Na2K3I5 (Immm, #71) | r²SCAN+rVV10 | maximum n⁷p²/(ρv) for Brillouin scattering: 173.6 10⁻⁹ m² s/kg | mean refractive index change per unit pressure: 28.92 10⁻³ per GPa | maximum stress-optic constant C: 3.44 per TPa | maximum acousto-optic figure of merit M_2 for longitudinal waves: 15.7 10⁻¹⁵ s³/kg
SrGeSeS (P21) | r²SCAN+rVV10 | maximum n⁷p²/(ρv) for Brillouin scattering: 23775 10⁻⁹ m² s/kg | mean refractive index change per unit pressure: 68.87 10⁻³ per GPa | maximum stress-optic constant C: 81.54 per TPa | maximum acousto-optic figure of merit M_2 for longitudinal waves: 615.51 10⁻¹⁵ s³/kg
In2SrBa2O6 (I4/mmm, #139) | r²SCAN+rVV10 | maximum n⁷p²/(ρv) for Brillouin scattering: 103 10⁻⁹ m² s/kg | mean refractive index change per unit pressure: -0.73 10⁻³ per GPa | maximum stress-optic constant C: 2.38 per TPa | maximum acousto-optic figure of merit M_2 for longitudinal waves: 1.99 10⁻¹⁵ s³/kg
LaTlP2Se6 (P21/c, #14) | r²SCAN+rVV10 | maximum n⁷p²/(ρv) for Brillouin scattering: 3237 10⁻⁹ m² s/kg | mean refractive index change per unit pressure: 65.08 10⁻³ per GPa | maximum stress-optic constant C: 40.7 per TPa | maximum acousto-optic figure of merit M_2 for longitudinal waves: 271.03 10⁻¹⁵ s³/kg
InPrO3 perovskite | DFT (r2SCAN) | maximum n⁷p²/(ρv) for Brillouin scattering: 20.5 10⁻⁹ m² s/kg | mean refractive index change per unit pressure: -1.67 10⁻³ per GPa | maximum stress-optic constant C: 4.7 per TPa | maximum acousto-optic figure of merit M_2 for longitudinal waves: 1.19 10⁻¹⁵ s³/kg
Rb2Se3 (Cmc21) | r²SCAN+rVV10 | maximum n⁷p²/(ρv) for Brillouin scattering: 5688 10⁻⁹ m² s/kg | mean refractive index change per unit pressure: 106.57 10⁻³ per GPa | maximum stress-optic constant C: 103.7 per TPa | maximum acousto-optic figure of merit M_2 for longitudinal waves: 483.62 10⁻¹⁵ s³/kg
CaRbSb (P4/nmm, #129) | r²SCAN+rVV10 | maximum n⁷p²/(ρv) for Brillouin scattering: 96.8 10⁻⁹ m² s/kg | mean refractive index change per unit pressure: 2.24 10⁻³ per GPa | maximum stress-optic constant C: 26.2 per TPa | maximum acousto-optic figure of merit M_2 for longitudinal waves: 8.22 10⁻¹⁵ s³/kg
Mo2RbSbO8 (Cc, #9) | r²SCAN+rVV10 | maximum n⁷p²/(ρv) for Brillouin scattering: 4534.2 10⁻⁹ m² s/kg | mean refractive index change per unit pressure: 56.01 10⁻³ per GPa | maximum stress-optic constant C: 22 per TPa | maximum acousto-optic figure of merit M_2 for longitudinal waves: 183.8 10⁻¹⁵ s³/kg